Computed values

| crystal | space group | system | method | remark | surface energy [J/m2] | measured |
|---|---|---|---|---|---|---|
| wolfram | - | (110)-oriented surface, 4.5 Å film | BLYP+SOC | doubtful: it includes the strain energy of another functional's geometry | 2.32 | W (Im-3m): mean surface energy 2.9 J/m² (crystal-vapour) |
| alpha-tungsten diphosphide | - | (100)-oriented surface, 14.8 Å film | RPBE | doubtful: it includes the strain energy of another functional's geometry | 1.33 | - |
| Ga3Al2P4As | R3m, No. 160 | (11-20)-oriented surface, 5.9 Å film | r2SCAN+D3(BJ)-ATM | doubtful: it includes the strain energy of another functional's geometry | 1.08 | - |
| RbO | Immm, No. 71 | (010)-oriented surface, 11.9 Å film | LAK | doubtful: it includes the strain energy of another functional's geometry | 0.36 | - |
| V3Ga | Cmmm | (010) surface, 8.3 Å film | PW91 | - | 1.76 | - |
| YAuSn | P63mc | (10-10) surface, 12.2 Å film | MACE-MPA-0 (machine-learned potential) | - | 1.08 | - |
| radium | Im-3m, No. 229 | (110)-oriented surface, 10.7 Å film | PET-MAD-S 1.6 (machine-learned potential) | - | 0.23 | - |
| PbGe | F-43m, No. 216 | (110)-oriented surface, 13.7 Å film | r2SCAN | doubtful: it includes the strain energy of another functional's geometry | 0.61 | - |
| SiO2 | I-4 | (110) surface, 6.3 Å film | PBEsol | doubtful: it includes the strain energy of another functional's geometry | 1.70 | SiO2 (amorphous): mean surface energy 0.259 J/m² (296 K, surface in air, HF solution calorimetry) |
| indium(III) nitride | - | (11-20)-oriented surface, 3.5 Å film | PET-OMat-S (machine-learned potential) | - | 1.06 | - |
| WCoCuAl | P4mm, No. 99 | (110)-oriented surface, 5.9 Å film | r2SCAN+rVV10 | doubtful: it includes the strain energy of another functional's geometry | 2.63 | - |
| BaCuInH6 | F-43m, No. 216 | (110)-oriented surface, 8.1 Å film | PBE | doubtful: it includes the strain energy of another functional's geometry | 0.59 | - |
| ordered PbS0.5Se0.5 | R-3m, No. 166 | (11-20)-oriented surface, 6.4 Å film | SevenNet-l3i5 (machine-learned potential) | - | 0.50 | - |
| TaSiC2 | R3m, No. 160 | (11-20)-oriented surface, 8.0 Å film | PBE | - | 1.82 | - |
| ordered PdGe0.5Si0.5 | Pmn21, No. 31 | (100)-oriented surface, 7.0 Å film | r2SCAN | doubtful: it includes the strain energy of another functional's geometry | 1.25 | - |
| Hf2ZrC3 | Immm, No. 71 | (001)-oriented surface, 14.6 Å film | PBE | doubtful: it includes the strain energy of another functional's geometry | 3.71 | - |